DFT results

hybrid DFT (HSE06) run on BaCo2Ga5 in Immm, (010) surface, 6.9 Å film (remark: doubtful: it includes the strain energy of another functional's geometry) finished: surface energy per unit area = 1.03 J/m2
r2SCAN+D3(BJ)+SOC run on yttrium scandium hafnium nitride (YSc2Hf3N6) in C2/m, monoclinic, (010) surface, 9.6 Å slab finished: work function φ = 2.76 eV
DFT-LDA run on tantalum palladium sulfide (Ta2PdS6) in C2/m, monoclinic, palladium-site iron (Fe_Pd), 1 of 5 replaced finished: electronic DOS in a window of about ±0.4 eV centered on the Fermi energy = 0.226 states/eV per atom, degree of spin polarisation around E_F = -37.18 %, net μ_spin per cell = 2.201 Bohr magnetons, largest single-site spin moment (m_max) = 2.129 Bohr magnetons
WC run on Ta2Nb2CN3 in Cm, monoclinic, niobium-site bismuth (Bi_Nb) (next to 2 C and 4 N), 25% Bi doping finished: electronic DOS in a window of about ±0.4 eV centered on the Fermi energy = 0.350 states/eV per atom
DFT (r2SCAN) run on KAg2VO4 in I-42m, neutral V vacancy, 32-atom cell, from the pure elements finished: formation enthalpy = 14.08 eV
DFT (r2SCAN) run on CaCuP2 in Cmcm finished: unit-cell edge length a = 4.131 Å, lattice parameter b = 15.55 Å, c lattice constant = 4.321 Å, crystallographic density D_x = 3.963 g/cm³, average nearest-neighbor distance ⟨d_NN⟩ = 2.479 Å, separation of the closest pair of atoms = 2.311 Å
TASK run on silver cobalt fluoride (AgCoF4) in Cmmm, orthorhombic, (010) surface, 14.5 Å slab (remark: not the ground state) finished: magnetization M = 0.67 μ_B/atom
r2SCAN+rVV10 run on LiVSe2 in R3m, (11-20) surface, 16.8 Å film finished: VBM depth below vacuum = 4.72 eV
N12 run on intermetallic LaYRu4 in F-43m, cubic, ruthenium-site manganese (Mn_Ru), 1 of 16 replaced (remark: doubtful: it includes the strain energy of another functional's geometry) finished: substitutional energy = 0.01 eV
hybrid DFT (HSE06) run on stannite Cu2ZnGeSe4 in I-42m, tetragonal, germanium-site antimony (Sb_Ge), 1 of 4 replaced (remark: doubtful: it includes the strain energy of another functional's geometry) finished: substitutional energy = 1.28 eV
hybrid DFT (HSE06) run on francium arsenide (Fr3As) in P6_3/mmc, hexagonal finished: calculated bandgap energy = 0.00 eV
DFT (PBEsol) run on intermetallic TaVPd6 in P4/mmm, tetragonal finished: unit-cell edge length a = 5.496 Å, c lattice constant = 3.877 Å
r2SCAN+D3(BJ) run on AlB2-type YB2 finished: electronic DOS in a window of about ±0.2 eV centered on the Fermi energy = 0.286 states/eV per atom, average electron speed at the Fermi level = 6.497 10⁵ m/s
DFT (PBEsol) run on intermetallic Y2ScAu in Imm2, orthorhombic, (010) surface, 10.2 Å slab finished: electronic DOS in a window of about ±0.2 eV centered on the Fermi energy = 1.579 states/eV per atom
DFT (r2SCAN) run on rock-salt ScSe in Fm-3m finished: calculated bandgap energy = 0.00 eV
r2SCAN+SOC run on SnGe5Te6 in Pm, monoclinic, neutral tellurium self-interstitial (Te_i), 24-atom cell, chemical potentials of the pure elements (remark: doubtful: it includes the strain energy of another functional's geometry) finished: formation enthalpy = 2.32 eV
DFT (r2SCAN) run on intermetallic TiV2Mn in Immm, orthorhombic finished: V/N = 13.2 A^3/atom
r2SCAN+rVV10 run on intermetallic Au3Ag7In2 in P3m1, trigonal, neutral indium vacancy (V_In) (next to 6 Ag and 6 In), 48-atom cell, chemical potentials of the pure elements (remark: doubtful) finished: formation enthalpy = -0.08 eV
BEEF-vdW run on magnesium scandium tin nitride (MgScSnN3) in Cc, monoclinic, nitrogen-site carbon (C_N) (next to 1 Mg, 2 Sc and 1 Sn), 1 of 24 replaced finished: net μ_spin per cell = 0.998 Bohr magnetons, largest single-site spin moment (m_max) = 0.323 Bohr magnetons
DFT-LDA run on YPt5As in P4/mmm, neutral Pt vacancy (10-fold site), 28-atom cell finished: electronic DOS in a window of about ±0.4 eV centered on the Fermi energy = 0.279 states/eV per atom
GW (G0W0 from r2SCAN) run on CsMg3CdAs3 in Pmm2, neutral As-on-Mg antisite (site 1 of 3), 32-atom cell finished: calculated E_gap (HOMO-LUMO) = 0.408 eV
AM05 run on scandium vanadium carbide (Sc2VC2) in C2/c, monoclinic, (010) surface, 19.3 Å slab finished: electronic DOS in a window of about ±0.2 eV centered on the Fermi energy = 0.675 states/eV per atom
DFT-LDA run on L12 YTl3 (remark: doubtful: it includes the strain energy of another functional's geometry) finished: E_f = -0.35 eV per atom
HSEsol run on w-BN in P63mc, In substituting for B, 1 in 36 (remark: doubtful: the cell isn't fully relaxed) finished: calculated largest gap near E_F = 6.173 eV, calculated E_gap (HOMO-LUMO) = 6.173 eV; vs measured: undoped BN (hexagonal, P63/mmc): band gap = 6.4 eV (approximate)